Calculated properties

Te2Se in R3m, -2.4% biaxial strain in the (0001) plane by r2SCAN meta-GGA → calculated smallest direct gap 0.919 eV